Task: estimate the r2SCAN meta-GGA result for ilmenite-type CaSnO<sub>3</sub> (-1% uniaxial strain along [11-20]) (remark: without LO-TO splitting).
Answer: highest zone-center phonon 626 cm⁻¹

Task: estimate the r2SCAN meta-GGA result for Ga1 Ti3 Zn2 (space group Cmmm, No. 65) (remark: without LO-TO splitting).
Answer: highest zone-center phonon 278 cm⁻¹

Task: estimate the DFT (PBEsol) result for Au2 Ga4 Sc1 (space group R-3m, No. 166) (remark: without LO-TO splitting).
Answer: highest zone-center phonon 237 cm⁻¹

Q: What does DFT (PBEsol) give for Al2 B1 P3 (space group Immm, No. 71) (remark: doubtful: it relaxed to a cell whose proportions differ from the given one's by over 8%; without LO-TO splitting)?
A: The highest zone-center phonon is 385 cm⁻¹.

Task: estimate the r2SCAN meta-GGA result for HgZnS2 (space group Pmn21) (remark: without LO-TO splitting).
Answer: highest zone-center phonon 319 cm⁻¹

Task: estimate the PET-OMat-S (machine-learned potential) result for MgIr3 (space group Imm2) (-1.5% biaxial strain in the (001) plane) (remark: without LO-TO splitting).
Answer: highest zone-center phonon 351 cm⁻¹

Task: estimate the r2SCAN meta-GGA result for CrNi2 (space group Immm) (on the lattice of MoNi2) (remark: without LO-TO splitting).
Answer: highest zone-center phonon 229 cm⁻¹

Task: estimate the SevenNet-0 (machine-learned potential) result for Li2Hg2PSb (space group R3m) (remark: doubtful: it relaxed to a cell whose proportions differ from the given one's by over 8%; without LO-TO splitting).
Answer: highest zone-center phonon 283 cm⁻¹

Task: estimate the PET-MAD-S 1.6+D3(BJ) (machine-learned potential) result for In5NP2As2 (space group R3m) (at 4 GPa) (remark: without LO-TO splitting).
Answer: highest zone-center phonon 549 cm⁻¹

Q: What does DFT (PBEsol) give for C1 Nb1 W1 (space group P3m1, No. 156) (remark: without LO-TO splitting)?
A: The highest zone-center phonon is 668 cm⁻¹.

Task: estimate the PET-OMat-S (machine-learned potential) result for B2 F10 Li3 Na1 (space group C2/m, No. 12) (remark: without LO-TO splitting).
Answer: highest zone-center phonon 1051 cm⁻¹

Q: What does AIREBO (force field) give for C (space group Fd-3m, No. 227) (+2.25% shear strain between [001] and [110]) (remark: without LO-TO splitting)?
A: The highest zone-center phonon is 1661 cm⁻¹.
In experiments on unstrained C (diamond, Fd-3m), the highest zone-centre phonon is 1332 cm⁻¹ (single crystal, T2g, Raman).

Task: estimate the DFT (PBEsol) result for Al3 Ca1 Fe2 (space group P4/mmm, No. 123) (remark: doubtful: it relaxed to a cell whose proportions differ from the given one's by over 8%; without LO-TO splitting).
Answer: highest zone-center phonon 336 cm⁻¹

Task: estimate the DFT-LDA result for Hg1 Se2 Sn1 (space group R3m, No. 160) (remark: without LO-TO splitting).
Answer: highest zone-center phonon 208 cm⁻¹

Task: estimate the DFT-LDA result for Cs1 Li1 O1 (space group P4/nmm, No. 129) (remark: without LO-TO splitting).
Answer: highest zone-center phonon 573 cm⁻¹

Q: What does DFT (PBEsol) give for Hf1 Lu1 O6 Sb1 (space group P312, No. 149) (remark: without LO-TO splitting)?
A: The highest zone-center phonon is 659 cm⁻¹.

Task: estimate the r2SCAN meta-GGA result for C2 N1 O3 Y6 (space group C2/m, No. 12) (at 4 GPa) (remark: without LO-TO splitting).
Answer: highest zone-center phonon 577 cm⁻¹

Task: estimate the r2SCAN meta-GGA result for Al3 Ir2 Rh1 (space group Cmmm, No. 65) (-2% biaxial strain in the (001) plane) (remark: without LO-TO splitting).
Answer: highest zone-center phonon 367 cm⁻¹

Task: estimate the vdW-DF2 result for Heusler MnIr2Al (space group Fm-3m) (remark: without LO-TO splitting).
Answer: highest zone-center phonon 270 cm⁻¹

Q: What does r2SCAN meta-GGA give for Cs3 O2 S2 Ta1 (space group Imm2, No. 44) (at 2 GPa) (remark: without LO-TO splitting)?
A: The highest zone-center phonon is 858 cm⁻¹.

Q: What does DFT (PBEsol) give for Al1 Ga1 Zn2 (space group C2/m, No. 12) (at 4 GPa) (remark: without LO-TO splitting)?
A: The highest zone-center phonon is 284 cm⁻¹.

Task: estimate the PET-OMat-S (machine-learned potential) result for Cd5 Se1 Te4 (space group Imm2, No. 44) (remark: without LO-TO splitting).
Answer: highest zone-center phonon 167 cm⁻¹

Q: What does r2SCAN meta-GGA give for Al2 Ru1 Ti1 (space group P-6m2, No. 187) (remark: without LO-TO splitting)?
A: The highest zone-center phonon is 363 cm⁻¹.

Q: What does MACE-MPA-0 (machine-learned potential) give for Al3 As2 B2 P3 (space group R3m, No. 160) (-0.75% biaxial strain in the (0001) plane) (remark: without LO-TO splitting)?
A: The highest zone-center phonon is 550 cm⁻¹.

Q: What does HSE06 hybrid DFT give for As1 Ga2 In1 Sb2 (space group P3m1, No. 156) (remark: without LO-TO splitting)?
A: The highest zone-center phonon is 225 cm⁻¹.

Q: What does DFT (PBEsol) give for Al1 As2 In2 Sb1 (space group P3m1, No. 156) (remark: without LO-TO splitting)?
A: The highest zone-center phonon is 336 cm⁻¹.

Task: estimate the DFT-LDA result for CuNiGe4 (space group R-3m) (remark: without LO-TO splitting).
Answer: highest zone-center phonon 206 cm⁻¹

Q: What does DFT (PBEsol) give for Pb1 S6 Se1 Zn6 (space group R3m, No. 160) (remark: without LO-TO splitting)?
A: The highest zone-center phonon is 344 cm⁻¹.

Q: What does r2SCAN meta-GGA give for Nb3 Ta2 W1 (space group R-3m, No. 166) (remark: without LO-TO splitting)?
A: The highest zone-center phonon is 358 cm⁻¹.

Q: What does HSE06 hybrid DFT give for Bi2 Ca1 Zr1 (space group R-3m, No. 166) (remark: without LO-TO splitting)?
A: The highest zone-center phonon is 182 cm⁻¹.

Task: estimate the rVV10 result for H1 Se2 Ta1 (space group R3m, No. 160) (on the lattice of TaS2H) (remark: without LO-TO splitting).
Answer: highest zone-center phonon 1375 cm⁻¹

Q: What does DFT (PBEsol) give for As2 Ga1 In3 Sb2 (space group C2/m, No. 12) (remark: without LO-TO splitting)?
A: The highest zone-center phonon is 159 cm⁻¹.